First-principles data

1. Ga₃AlN₃P (P3m1): MACE-MPA-0 (machine-learned potential) B_0 117 GPa
2. Rb₂K₂CdSb₂ (R3̄m): PET-OMat-S (machine-learned potential) B_0 11 GPa
3. ScLiZnAl (F-43m): HSE06 B_0 71 GPa
4. Ti₃RhAl₃Sn₂ (P6̄2m): PET-OMat-S (machine-learned potential) B_0 102 GPa
5. Ni₂AuAg₃ (P4/mmm): MACE-MPA-0 (machine-learned potential) B_0 111 GPa
6. FrRuCl₂F₄ (P1̄): PBEsol (remark: not the ground state) B_0 10 GPa
7. AuGaSeS (C2): PBEsol B_0 32 GPa
8. TiNbRu₃Ga (Amm2): MACE-MPA-0 (machine-learned potential) B_0 242 GPa
9. CdSiPBi (I2₁2₁2₁): LDA B_0 59 GPa
10. MgAgBr₃ (R3̄): PBEsol B_0 16 GPa
11. Ta₃VPt₄ (I4/mmm): HSE06 B_0 270 GPa
12. Sc2HfN3 (P-3m1): PBEsol B_0 233 GPa
13. GdGa₃O₆ (C2/m): r²SCAN B_0 137 GPa
14. Cd₆Te₅S (I222): r²SCAN B_0 48 GPa
15. Hf₃SSe₅ (P31m): PET-OMAD-S+D3(BJ) (machine-learned potential) B_0 43 GPa
16. LaAg₅ (P6/mmm): PBEsol B_0 93 GPa